According to DFT (r2SCAN), the magnesium-hydrogen pair (Mg_Si–H_i) in low quartz (SiO2) (net magnetization 1 μB (q = +2), 0 μB (q = +1)) (remark: it has rearranged away from the named sites; the same atoms are lower as another defect; one charge would lose its carrier to a band) has a total mass-weighted distortion ΔQ (+2/+1) of 2.41 amu^½ Å and a largest atom displacement on changing charge state, +2/+1 of 0.23 Å.
According to DFT (r2SCAN), a rhenium-on-gallium substitution in wurtzite GaN (net magnetization 1 μB (q = +3), 2 μB (q = +2)) has a total mass-weighted distortion ΔQ (+3/+2) of 1.18 amu^½ Å and a largest atom displacement on changing charge state, +3/+2 of 0.07 Å.